Compound & Symmetry & System & Functional & Remark & Result \\
\hline
Sc$_{3}$Y$_{2}$GaN$_{6}$ & #156 & on the lattice of Sc3In2GaN6 & HSE06 & - & calculated smallest direct gap 3.573 eV \\
SnGe$_{4}$C & #156 & - & PBEsol & - & volume 21 Å³/atom \\
InGa$_{2}$AlAs$_{4}$ & #25 & +2.4% biaxial strain in the (100) plane & PBEsol & doubtful: the gap is so narrow that the bands may be crossed or inverted & calculated band gap 0.0 eV \\
Pt4Cu & I4/mmm & - & BEEF-vdW & - & volume 15 Å³/atom \\
InAl3P3Bi & P3m1 & at 1.5 GPa & GFN1-xTB (tight binding) & - & lowest optical phonon at the zone centre (negative if imaginary) 18.64 cm⁻¹ \\
HfMoCN & #31 & - & r2SCAN+D3(BJ) & - & energy of formation -0.7 eV/atom \\
Cs$_{2}$Li$_{3}$At$_{5}$ & #12 & +1.2% biaxial strain in the (100) plane & HISS+SOC & - & calculated smallest direct gap 3.102 eV \\
MgCdZnTeSe2 & Pm & - & WC & doubtful: it includes the strain energy of another functional's geometry & energy of mixing from MgCdZnTe3 and MgCdZnSe3 in the R3m structure 11.22 meV/atom \\